With r²SCAN, we obtain for CuMg14Sb in P-6m2 a mean atomic volume of 21.6 Å^3/atom.
With r²SCAN, we obtain for MgCs3F5 in I4/mcm an average Bader volume per Cs atom of 34.5 Å^3, an average Bader volume per Mg atom of 5.0 Å^3 and an average Bader volume per F atom of 18.3 Å^3.
With r²SCAN, we obtain for IrLa2 in Pnma a Fermi-level DOS including spin-orbit effects of 0.77 per eV per atom and a cohesive energy E_c including the spin-orbit interaction of 5.36 eV per atom.
Calculations on Au2La3Sr in Pmc21 with r²SCAN yield a mean Bader effective charge Q_B of Sr of 1.22 e, a mean Bader effective charge Q_B of La of 1.09 e and a mean Bader effective charge Q_B of Au of -2.25 e.
With r²SCAN, we obtain for Mn3Nb2Si in P63/mmc a product of resistivity and electron mean free path along the least favourable axis of 16.4 ×10⁻¹⁶ Ω m².
Calculations on Ca3B2N4 in C2/m with r²SCAN yield a V_zz at the B nucleus of -3.57 ×10²¹ V/m², an EFG asymmetry parameter η at the B site of 0.01, an absolute value of the nuclear quadrupole coupling constant of boron of 3.50 MHz and a highest-frequency B NQR line of 1.75 MHz.
With r²SCAN, we obtain for MoScSi in Pnma a mean atomic volume of 16.9 Å^3/atom.
With r2SCAN+rVV10, we obtain for La4Sb2AsS in P2/m a DOS(E_F) of 0.29 per eV per atom.
With r²SCAN, we obtain for ScMgYS4 in Imma a ΔE(VB1–VB2) of 0.00 eV.
Calculations on In3La5Br in P63/mcm with r²SCAN yield a magnetization M of 0.00 Bohr magnetons per atom.
Calculations on C12H8N4O9 in P-1 with HSE06 yield a theoretical smallest direct gap of 3.28 eV and a bandgap calculated with spin–orbit coupling (SOC) of 3.26 eV.
Calculations on sulvanite NbCu3Te4 in P-43m with r2SCAN+rVV10 yield a ΔE(VB1–VB2) of 0.00 eV.
With r²SCAN, we obtain for Sillén-type BaBiO2Br in Cmcm a minimum Bi–O interatomic distance of 2.20 Å, a minimum Ba–O interatomic distance of 2.66 Å and a minimum Ba–Br interatomic distance of 3.42 Å.
Calculations on Cs2SrPu3O12 in R-3m with r²SCAN yield an in-plane (ab) electron effective mass of 5.5 m_0.
With r2SCAN+rVV10, we obtain for K2LaSbTe4 in P2/m an absolute value of the nuclear quadrupole coupling constant of antimony of 33.5 MHz and a highest-frequency Sb NQR line of 8.91 MHz.
Calculations on Al2ZnI8 in C2/m with r2SCAN+rVV10 yield an absolute value of the nuclear quadrupole coupling constant of aluminum of 3.72 MHz and a highest-frequency Al NQR line of 0.997 MHz.
Calculations on SnSc4Se3 in I4/mmm with r²SCAN yield a product of resistivity and electron mean free path along the least favourable axis of 17.6 ×10⁻¹⁶ Ω m².
Calculations on Ru6V5Ge in P2/m with r²SCAN yield a shear modulus of 107 GPa, a Young's modulus (Y) of 281 GPa, a Poisson's coefficient ν of 0.32, a mass density of 9.63 g/cm³, a bulk modulus under hydrostatic loading of 259 GPa and an elastic anisotropy (universal index) of 0.50.
With r²SCAN, we obtain for AuRh2Ba5 in I4/mcm a Fermi-level DOS including spin-orbit effects of 0.74 per eV per atom.
With HSE06, we obtain for CsBF4 in Pnma a theoretical energy band gap of 10.04 eV.
Calculations on VAgBaTe3 in P21/m with r2SCAN+rVV10 yield a V_zz at the V nucleus of -4.87 ×10²¹ V/m², an EFG asymmetry parameter η at the V site of 0.31, an absolute value of the nuclear quadrupole coupling constant of vanadium of 6.13 MHz and a highest-frequency V NQR line of 1.30 MHz.
With HSE06, we obtain for CsH3P2O7·H2O in P-1 a theoretical smallest direct gap of 7.66 eV and a bandgap calculated with spin–orbit coupling (SOC) of 7.63 eV.
Calculations on Ce2CsSe5 in Cmcm with r2SCAN+rVV10 yield a Ce 5d partial density of states at the Fermi level per eV per Ce atom of 0.023, a Ce 4f partial density of states at the Fermi level per eV per Ce atom of 3.99 and a Se 4p partial density of states at the Fermi level per eV per Se atom of 0.015.
With r²SCAN, we obtain for Ta4NbMn5 in P4/mmm a Fermi-level DOS including spin-orbit effects of 0.22 per eV per atom and a cohesive energy E_c including the spin-orbit interaction of 5.37 eV per atom.